Simulation summary

Task: estimate the r²SCAN+rVV10 on rescaled PBEsol geometries result for triangular 6-atom Co islands on the (0001) surface of Co (space group P63/mmc) (unreconstructed, one layer high on the crystal's own sites, 6×6 cell, one bounded by A steps (square microfacets) and one by B steps (triangular microfacets)) (remark: not checked against measurements; a single point with large forces left, so relaxing it would change the energy; includes the corners and the periodic images).
Answer: energy of the A-step island relative to the B-step island 193 meV and energy difference between A-step and B-step islands (EA − E_B) per atomic spacing of perimeter 18.5 meV